Simulation summary

DFT (LDA) predicts that the (11-20) facet of Na$_2$PdC$_2$ (#164) (4.5 Å slab) (remark: doubtful: it includes the strain energy of another functional's geometry) has a γ$_{surf}$ of 0.5 J m-2.
rev-vdW-DF2 predicts that As replacing Se ($\mathrm{As_{Se}}$) (site 6 of 7) in ordered PtS$_{0.6}$Se$_{1.4}$ (#156) (1 out of 21) has a lattice parameter a of 3.726 angstrom, a length of lattice vector c of 24.62 angstrom, a mean dopant–neighbour distance over the 3 closest atoms of 2.499 angstrom and a relative change in volume per atom of -0.744 %.
LDA (VWN) predicts that Mg$_3$ZnS$_3$O (#38) (remark: doubtful: it includes the strain energy of another functional's geometry) has an E$_{mix}$ (ref. Mg$_3$ZnO$_4$ and Mg$_3$ZnS$_4$, both Cmmm) of 48.22 meV atom⁻¹.
SevenNet-l3i5 (machine-learned potential) predicts that Al$_2$B$_2$As$_3$Sb (#8) has a V/N of 19 Å^3/atom.
DFT-HSE06 gives the (11-20) facet of ordered Hg$_{0.5}$Zn$_{0.5}$Te (#160) (6.7 Å slab) a theoretical energy gap of 1.8 eV.
PET-OMat-S+D3(BJ) (machine-learned potential) gives PbCd$_5$SeS$_4$Te (#8) a highest zone-center phonon frequency of the computed cell of 298.6 1/cm and an E$_{mix}$ (ref. PbCd$_5$Se$_5$Te and PbCd$_5$S$_5$Te, both Cm) of 2.175 meV atom⁻¹.
DFT-PBEsol predicts that ordered MgTe$_{0.75}$S$_{0.25}$ (#221) has a bulk modulus of 55 GPa.
SevenNet-l3i5+D3(BJ) (machine-learned potential) gives the (110) surface of In2Si2O7 (C2/m) (15.7 Å film) a γ$_{surf}$ of 1.0 J m-2.